Cu2 Ge2 Y1 (I4/mmm, No. 139), r2SCAN-relaxed structure | PBEsol + Boltzmann transport with a constant relaxation time (remark: the same calculation in r2SCAN missed its lab check on Hall coefficients for a constant mean free path) | ordinary weak-field Hall coefficient at 295 K (negative if electron-like) (field along a) 1.61 ×10⁻¹⁰ m³/C | ordinary weak-field Hall coefficient at 295 K (negative if electron-like) (field along c) 0.577 ×10⁻¹⁰ m³/C | ordinary weak-field Hall coefficient at 295 K (negative if electron-like) (averaged over directions) 1.26 ×10⁻¹⁰ m³/C
gaseous TiCpH3, name: (cyclopentadienyl)trihydridotitanium | ωB97M-V//ωB97X-D3(BJ) | C 2p share of the orbital emptied by vertical ionization 76 % | Ti 3d share of the orbital emptied by vertical ionization 21 % | root-mean-square radius of the orbital emptied by vertical ionization 1.7 Å
SiFI3 on CsCl-type RuSi(110) terminated by both Ru and Si | rev-vdW-DF2 (remark: this method missed its lab check on binding energies; some starts fell apart, so it may be short-lived) | harmonic free energy of adsorption at 10 Pa (200 °C) 0.22 eV | harmonic free energy of adsorption at 10 Pa (300 °C) 0.49 eV | harmonic free energy of adsorption at 10 Pa (400 °C) 0.75 eV
O on Se's site in free-standing monolayer 1T-PtSe2 | HSE06 (remark: a hybrid suits the metal reservoir poorly; not checked against measurements) | formation energy when neutral (from O2 gas and solid Se) 0.80 eV
acetone adsorbed on bare RuO2(110), associative (non-dissociative) adsorption at 0.85 nm⁻² | rev-vdW-DF2 (remark: the same calculation in r2SCAN+rVV10 missed its lab check) | adsorption energy (negative if bound) -1.50 eV
GaMe3 adsorbed on bare β-Ga2O3(010), coverage 0.73 per nm², reacted: split into GaC2H6 (on O) and CH3 (on Ga), 1 Ga-C bond opened | rev-vdW-DF2//r²SCAN+rVV10 (remark: not checked against measurements; the surface is metastable, as it has a lower form; other products may be lower) | reactive adsorption energy from the gas (negative if exothermic) -3.12 eV
Ga in place of one Mo atom 4.1 Å below the Si-terminated Mo3Si(110) surface | BEEF-vdW on rescaled rev-vdW-DF2 geometries (remark: the same calculation in rev-vdW-DF2 missed its lab check on pure metals) | substitution energy (Ga taken from gaseous GaH3 minus 3/2 H2, Mo returned to solid Mo) 0.16 eV
cyclo[CCCH2CH2CCHCH2CH]* + * → cyclo[CCCH2CH2CCCH2CH]* + H* over Ru(0001) | RPBE//rev-vdW-DF2 (remark: not checked against measurements) | reaction energy (each species adsorbed separately) -0.32 eV
Cu2O(100) with 5.6 bridging OH per nm² (a model of copper's native oxide), reaction O-H* + Hf(NMe2)4 → O-Hf(NMe2)3* + HNMe2 (Hf(NMe2)4 = tetrakis(dimethylamido)hafnium) at a full inhibitor layer of acetylacetone (enol) (bound by Hacac + OH* → C5H7O2* + H2O; 2.8 per nm²), 1.43 nm² cell | rev-vdW-DF2//r²SCAN+rVV10 (remark: not checked against measurements) | transition-state energy (relative to the separated reactants) 2.01 eV | activation barrier (from the adsorbed state) 2.52 eV | reaction energy (from the separated reactants to the adsorbed products) 1.26 eV | reaction energy (from the separated reactants to the separated products) 1.09 eV
wurtzite AlN with Li on 4.17% of the cation sites and Si on 8.33% of the cation sites, stress-free, one quasi-random Al42Si4Li2N48 cell, single domain | r²SCAN+rVV10 (remark: this method missed its lab check) | piezoelectric constant d33 5.1 pm/V | piezoelectric constant d31 -2.1 pm/V | piezoelectric constant d15 -2.5 pm/V | piezoelectric constant d33,f of a clamped film (along c) 3.96 pm/V
unsupported 2-cation-layer Hf0.5Zr0.5O2 (001) slab cleaved from the monoclinic P21/c phase, Hf and Zr ordered on alternate planes, bare slab with its in-plane cell relaxed, areas taken before relaxation | LDA on r²SCAN+rVV10 geometries (remark: not checked against measurements; the film left that phase as it relaxed, and what it became depends on the search) | excess energy per surface area (mean of both faces, relative to the crystal) 1.025 J/m² | energy relative to the bulk monoclinic (P21/c) phase 850.9 meV per cation | magnitude of the difference between its faces' vacuum levels 0.00 eV
diamond cubic Si (Fd-3m, No. 227), Fe–H defect pair (Fe_i–H_i), q = 0, S = 3/2, approximate Cs symmetry | DD-PBE0 on HSE06 geometries | net spin on all the Fe atoms 2.51 electrons | net spin on all the H atoms 0.02 electrons | net spin on all the Si atoms 0.47 electrons
Ni2 P1 (P-62m, No. 189) | rev-vdW-DF2 | shortest Ni-Ni distance 2.610 Å | shortest Ni-P distance 2.200 Å | shortest P-P distance 3.360 Å
one adsorbed W atom on an Mo(100) substrate | transition-state theory on RPBE with PBEsol's prefactor (remark: the same calculation in r2SCAN+rVV10 missed its lab check on barriers; the prefactor is assumed, and may be tenfold off) | rate per path of exchange with a surface atom (25 °C) 2.6e-14 s⁻¹ | rate per path of exchange with a surface atom (100 °C) 4.4e-09 s⁻¹ | rate per path of exchange with a surface atom (250 °C) 0.0040 s⁻¹ | rate per path of exchange with a surface atom (400 °C) 8.1 s⁻¹
Si DB with three O nearest neighbours near the Si(001)/SiO2 interface (model #2), 2.6 Å into the amorphous SiO2 from interface 1, total charge 0, reaction: Si• + NH3 → Si-NH2 + H | r2SCAN (remark: one path at one site in one model; the released atom ends up bonded, not free; an end point may not be fully relaxed; a higher saddle may be missing; more than one step, with one saddle converged; not checked against measurements) | energy of the transition state relative to the neutral dangling bond alone and NH3 in the gas 0.84 eV
free-standing (101) slab of tetragonal (P42/nmc) HfO2 with 3 cation layers, indexing cell: 3.6 × 3.6 × 5.2 Å, in-plane lattice: relaxed, reference area: as cut, surfaces: bare | HSE06 on r²SCAN+rVV10 geometries (remark: not checked against measurements; the film left that phase as it relaxed, and what it became depends on the search; the k-mesh can miss a band edge) | ionisation energy (mean of both faces) 8.34 eV | electron affinity (mean of both faces) 2.42 eV | calculated band gap (counting any surface states) 5.92 eV